{"compound": "Al2AsSb", "space_group": "P-4m2", "system": "-1.5% uniaxial strain along [110]", "method": "PBEsol+D3(BJ)", "volume [Å³/atom]": 25.1}
{"compound": "TaRhCu2", "space_group": "#139", "method": "DFT (PBEsol)", "volume [Å³/atom]": 13.4}